First-principles data

Mn2Rh3Si (Cmmm) by r2SCAN meta-GGA -> orbital-resolved DOS at EF for Mn 3d (eV⁻¹ per Mn atom) 0.20, orbital-resolved DOS at EF for Rh 4d (eV⁻¹ per Rh atom) 0.19, orbital-resolved DOS at EF for Si 3p (eV⁻¹ per Si atom) 0.10
In1 Ir2 V1 (#123) by r2SCAN meta-GGA -> orbital-resolved DOS at EF for Ir 5d (eV⁻¹ per Ir atom) 0.33, orbital-resolved DOS at EF for V 3d (eV⁻¹ per V atom) 0.80, orbital-resolved DOS at EF for In 5s (eV⁻¹ per In atom) 0.021, orbital-resolved DOS at EF for In 5p (eV⁻¹ per In atom) 0.12
Sr2YZn6 (P6/mmm) by r2SCAN meta-GGA -> orbital-resolved DOS at EF for Sr 4d (eV⁻¹ per Sr atom) 1.04, orbital-resolved DOS at EF for Y 4d (eV⁻¹ per Y atom) 1.61, orbital-resolved DOS at EF for Zn 3d (eV⁻¹ per Zn atom) 0.008
Au1 Co1 Nb1 Zn1 (#99) by r2SCAN meta-GGA -> orbital-resolved DOS at EF for Nb 4d (eV⁻¹ per Nb atom) 0.78, orbital-resolved DOS at EF for Co 3d (eV⁻¹ per Co atom) 0.31, orbital-resolved DOS at EF for Au 5d (eV⁻¹ per Au atom) 0.093, orbital-resolved DOS at EF for Zn 3d (eV⁻¹ per Zn atom) 0.008
Ca2 Se3 Y1 (#164) by r²SCAN+rVV10 -> orbital-resolved DOS at EF for Ca 3d (eV⁻¹ per Ca atom) 0.16, orbital-resolved DOS at EF for Y 4d (eV⁻¹ per Y atom) 0.84, orbital-resolved DOS at EF for Se 4p (eV⁻¹ per Se atom) 0.039
Al1 Sc3 Zr2 (#65) by r2SCAN meta-GGA -> orbital-resolved DOS at EF for Sc 3d (eV⁻¹ per Sc atom) 0.72, orbital-resolved DOS at EF for Zr 4d (eV⁻¹ per Zr atom) 0.85, orbital-resolved DOS at EF for Al 3p (eV⁻¹ per Al atom) 0.28
Mg6Ag10In (P-31m) by r2SCAN meta-GGA -> orbital-resolved DOS at EF for Ag 4d (eV⁻¹ per Ag atom) 0.035, orbital-resolved DOS at EF for In 5s (eV⁻¹ per In atom) 0.071, orbital-resolved DOS at EF for In 5p (eV⁻¹ per In atom) 0.80
Ba1 Pt1 Sr3 (#36) by r²SCAN+rVV10 -> orbital-resolved DOS at EF for Ba 5d (eV⁻¹ per Ba atom) 0.93, orbital-resolved DOS at EF for Sr 4d (eV⁻¹ per Sr atom) 0.47, orbital-resolved DOS at EF for Pt 5d (eV⁻¹ per Pt atom) 0.041
C40 TaSi2 (P6222) by r2SCAN meta-GGA -> orbital-resolved DOS at EF for Ta 5d (eV⁻¹ per Ta atom) 0.65, orbital-resolved DOS at EF for Si 3p (eV⁻¹ per Si atom) 0.11
Ag1 Ge2 Se2 Te1 (#36) by r²SCAN+rVV10 -> orbital-resolved DOS at EF for Ag 4d (eV⁻¹ per Ag atom) 0.11, orbital-resolved DOS at EF for Ge 4s (eV⁻¹ per Ge atom) 0.18, orbital-resolved DOS at EF for Ge 4p (eV⁻¹ per Ge atom) 0.24, orbital-resolved DOS at EF for Te 5s (eV⁻¹ per Te atom) 0.009, orbital-resolved DOS at EF for Te 5p (eV⁻¹ per Te atom) 0.59, orbital-resolved DOS at EF for Se 4p (eV⁻¹ per Se atom) 0.36
lead manganite (#13) by r²SCAN+U+rVV10 -> orbital-resolved DOS at EF for Pb 6s (eV⁻¹ per Pb atom) 0.10, orbital-resolved DOS at EF for Pb 6p (eV⁻¹ per Pb atom) 0.068, orbital-resolved DOS at EF for Mn 3d (eV⁻¹ per Mn atom) 0.57, orbital-resolved DOS at EF for O 2p (eV⁻¹ per O atom) 0.28
Tb2FeGa8 (P4/mmm) by r2SCAN meta-GGA -> orbital-resolved DOS at EF for Tb 5d (eV⁻¹ per Tb atom) 0.34, orbital-resolved DOS at EF for Fe 3d (eV⁻¹ per Fe atom) 0.87, orbital-resolved DOS at EF for Ga 4s (eV⁻¹ per Ga atom) 0.059, orbital-resolved DOS at EF for Ga 4p (eV⁻¹ per Ga atom) 0.18